First-principles data

Compound & Space group & Functional & Formation enthalpy [eV atom⁻¹] \\
\hline
Cr$_3$AlC & Pm-3m, #221 & DFT (r2SCAN) & -0.02 \\
CaSiO$_2$ & P2$_1$, #4 & DFT (r2SCAN) & -2.83 \\
Si$_2$CO$_6$ & P4$_2$/mnm, #136 & r2SCAN+rVV10 & -2.30 \\
Sb$_3$Te$_7$ & C2, #5 & r2SCAN+rVV10 & -0.08 \\